DFT results

When substitutional W on the Hf site in ordered Hf0.5Zr0.5O2 in Pc (polar orthorhombic phase, Hf and Zr in alternate (001) planes, charge +2, atom: Zr with 7 O at 2.12 to 2.26 Å, 3.7 Å from the defect) is calculated with HSE06 ΔSCF on r2SCAN geometries (remark: such values missed their lab check, which had only other elements), the Zr 3d BE shift vs. pristine crystal is 0.45 eV. When a Zr atom (bonded to 5 O at 1.98 to 2.16 Å; 0.9 Å into the amorphous ZrO2 from the interface) in a stack of a-ZrO2/a-SiO2 stack is calculated with r2SCAN ΔSCF on HSE06 geometries (remark: atoms' shifts narrowly missed their lab check; one small model of the interface), the EB − ⟨EB⟩ for Zr 3d (average taken inside the amorphous ZrO2) is 0.23 eV. When substitutional Zr on the Si site paired with substitutional C on the O site in alpha-quartz silica (charge +2, atom: Zr with 5 O at 1.88 to 2.57 Å and 1 C at 2.24 Å, part of the defect) is calculated with PBEsol ΔSCF on r2SCAN geometries (remark: such values missed their lab check, which had only other elements), the Zr 3d binding energy minus that of zirconium substituting for silicon in charge state 0 is 2.05 eV. We ran HSE06 ΔSCF on a Zr atom (bonded to 6 O at 2.08 to 2.56 Å; 1.7 Å from the defect's centre; 6.3 Å into the orthorhombic Hf0.5Zr0.5O2 from the interface) at an O vacancy (charge -2; 5.7 Å into the orthorhombic Hf0.5Zr0.5O2 from the interface) in a stack of interface model of orthorhombic Hf0.5Zr0.5O2(100) on a-SiO2 (remark: atoms' shifts narrowly missed their lab check; one small model of the interface; the alloy is an ordered stand-in) and found that its core-level Zr 3d binding-energy shift (relative to the mean line inside the orthorhombic Hf0.5Zr0.5O2 without the defect) is -2.59 eV. When interstitial O paired with substitutional Zr on the Hf site in baddeleyite-type hafnium oxide (charge -2, atom: Zr with 8 O at 2.08 to 2.52 Å, part of the defect) is calculated with PBEsol ΔSCF on r2SCAN geometries (remark: such values missed their lab check, which had only other elements), the Zr 3d binding energy minus that of zirconium substituting for hafnium in charge state 0 is -0.48 eV. We ran PBEsol ΔSCF on HSE06 geometries on a Zr atom (bonded to 6 O at 2.01 to 2.45 Å; 2.2 Å from the defect's centre; 2.8 Å into the amorphous ZrO2 from the interface) at an O vacancy (charge 0; 1.7 Å into the amorphous ZrO2 from the interface) in a stack of amorphous ZrO2 on amorphous Al2O3 (remark: atoms' shifts narrowly missed their lab check; one small model of the interface) and found that its Zr 3d core-level shift with respect to the mean binding energy in the interior of a-ZrO2 without the defect is -0.38 eV, its Zr 3d core-level shift in the initial-state approximation, relative to the average for atoms inside the amorphous ZrO2 in the absence of the defect is 0.03 eV and its screening contribution to the Zr 3d binding-energy shift with respect to the average inside the a-ZrO2 without the defect is -0.41 eV. When substitutional N on the O site paired with substitutional Cl on the O site in monoclinic zirconia (charge 0, on the O site with 3 Zr at 2.05 to 2.16 Å and the O site with 4 Zr at 2.15 to 2.27 Å, atom: Zr with 5 O at 2.05 to 2.21 Å, 1 N at 2.12 Å and 1 Cl at 2.44 Å, 2.1 Å from the defect) is calculated with r2SCAN ΔSCF (remark: such values missed their lab check, which had only other elements), the Zr 3d BE shift vs. pristine crystal is -0.45 eV, the Zr 3d initial-state CLS vs. defect-free bulk is -0.26 eV and the final-state term of the Zr 3d CLS (referenced to the defect-free bulk) is -0.19 eV. When a Zr atom (bonded to 6 O at 2.05 to 2.15 Å; 3.5 Å from the defect's centre; 3.4 Å into the monoclinic ZrO2(010) from the electrode's outer plane) at La on Zr's site (2.8 Å into the monoclinic ZrO2(010) from the electrode's outer plane) in a stack of metal-insulator-metal stack of monoclinic (010) ZrO2 with (001) TiN electrodes and an additional oxygen dose of 5.5 × 10¹⁴ atoms/cm² is calculated with r2SCAN ΔSCF (remark: atoms' shifts narrowly missed their lab check; one small model of the interface; includes a wider rearrangement of the stack; without the defect, a final state screened by an electron from the metal, up to 1 eV under the poorly screened one; a final state screened by an electron from the metal, up to 1 eV under the poorly screened one), the ΔBE (Zr 3d, same atom, with defect minus without) is -0.22 eV.